Calculated properties

formula, symmetry, case, method, remark, ⁹¹Zr Fermi contact term A_iso [MHz]
HfZrO4, Pc, "vacancy of Hf next to a vacancy of O, polar orthorhombic phase, Hf and Zr in alternate (001) planes, charge -3, spin 1/2, on the O site with 2 Hf and 1 Zr at a mean 2.11 Å, about C1 symmetry, nucleus: Zr with 6 O at 2.02 to 2.28 Å, with the most spin", r²SCAN on HSE06 geometries, "hardly checked against measurements for such a metal; much of the isotropic part may be the PAW potential's error; the isotropic part is numerically unsure by about 3 MHz; the orbital term is left out, and may be large; the isotropic part lacks core polarization; in a test radical the isotropic part was over 25% off the all-electron value", -115
baddeleyite (ZrO₂), -, "V_{Zr}, charge -1, spin 1/2, about C1 symmetry, nucleus: Zr with 7 O at 2.04 to 2.39 Å, 3.34 Å from the atom with the most spin", PBEsol on HSE06 geometries, the state is in doubt; the isotropic part is numerically unsure by about 3 MHz; the isotropic part lacks core polarization, 2.65